Within rev-vdW-DF2, the band of the C-C stretch of CH3 bonded to C (mixed with the rock of CH3 bonded to C; skeletal bend at C bonded to three C and N; the highest in wavenumber of 3 such; 4 modes per cell) at the reacting site after the step Si-H* + Mo(NtBu)2(NMe2)2 → Si-Mo(NtBu)2(NMe2)* + HNMe2 on H-saturated Si(100)-2×1 (two H per dimer, one on each Si) (1.2 nm² cell) (remark: the product may have lower forms) is found to have a harmonic wavenumber (intensity-weighted mean) of 1194 cm-1.
Within r2SCAN, a freestanding 0.6-nm-diameter nanowire oriented along the [100] direction of ScAl (space group Pm-3m, #221) (5 atoms per repeat, as Al3Sc2) (remark: magnetic here, unlike the bulk, perhaps spuriously; functionals differ widely on its moments; another spin state competes) is found to have a largest atomic magnetic moment of 0.17 μB, a lowest atomic magnetic moment (negative if opposed to the largest) of -0.02 μB and a net sum of the atomic magnetic moments (per 5-atom cell) of 0.16 μB.
Within LAK on r²SCAN geometries, diamond-structure Ge (Fd-3m) in which Zn replaces 1.56% of the atoms (N_Zn = 6.8×10²⁰ cm⁻³) (periodic array of neutral dopants, at the undoped r2SCAN lattice, no spin-orbit coupling, conduction band edge taken at L) (remark: not checked against measurements) is found to have a band velocity relative to the undoped band's (corrected for the array's band folding, at the Fermi surface) of 0.98, a spectral weight kept by the unfolded band (at the Fermi surface) of 70 %, a share of the band on Zn (at the Fermi surface) of 6.8 % and a share of the band on the replaced atom before doping (at the Fermi surface) of 1.6 %.
The reaction O-H* + InMe2(dmp) → O-InMe(dmp)* + CH4 (first ligand exchange; dmp = 3-dimethylaminopropyl) on α-cristobalite SiO<sub>2</sub>(101) with a single-silanol density of 4.9 nm⁻² (1.63 nm² cell) was studied in HSE06-D3(BJ)//r²SCAN+rVV10 (remark: not checked against measurements; includes a rearrangement after desorption), where its desorption energy of the gaseous product equals -0.27 eV.